Calculated properties

We ran PBEsol+D3(BJ) on ordered Mg0.5Zn0.5Te(010) surface (Pna21) (film 8.9 angstroms in thickness) and found that its surface formation energy is 0.55 J m⁻².
When MoV3(110) surface (Cmcm) (film 4.9 angstroms in thickness) is calculated with SevenNet-l3i5 (machine-learned potential), the surface formation energy is 2.99 J m⁻².
We ran LDA on MgRhZn(001) surface (I4/mmm) (film 13.6 angstroms in thickness) (remark: doubtful: it includes the strain energy of another functional's geometry) and found that its surface formation energy is 1.05 J m⁻².
We ran LDA on beryllium diphosphide(001) surface (P41212) (film 8.5 angstroms in thickness) (remark: doubtful: it includes the strain energy of another functional's geometry) and found that its surface formation energy is 0.96 J m⁻².
We ran MACE-MPA-0 (machine-learned potential) on B2 AlDy(110) surface (film 5.0 angstroms in thickness) and found that its surface formation energy is 1.00 J m⁻².
We ran PBEsol on PrSn2(100) surface (Cmmm) (film 4.5 angstroms in thickness) and found that its surface formation energy is 0.95 J m⁻².
When the (001) surface of Hf2BN (Cmcm) (9.5 Å film) is calculated with PET-OMat-S (machine-learned potential), the surface formation energy is 2.37 J m⁻².
When CuPd2Zr(001) surface (Pmmn) (film 9.7 angstroms in thickness) is calculated with PBEsol, the surface formation energy is 2.01 J m⁻².
We ran PBEsol on AuBaMg(101) surface (P4/nmm) (film 4.0 angstroms in thickness) and found that its surface formation energy is 0.69 J m⁻².
When GaI5Na4(010) surface (C2/m) (film 9.1 angstroms in thickness) is calculated with N12 (remark: doubtful: it includes the strain energy of another functional's geometry), the surface formation energy is 0.14 J m⁻².
We ran HSE06 on the (10-10) surface of La3RhAg2In3 (P-62m) (13.0 Å film) (remark: doubtful: it includes the strain energy of another functional's geometry) and found that its surface formation energy is 0.79 J m⁻².
When Ge3Ni2O8(110) surface (C2/m) (film 9.8 angstroms in thickness) is calculated with PBEsol, the surface formation energy is 1.22 J m⁻².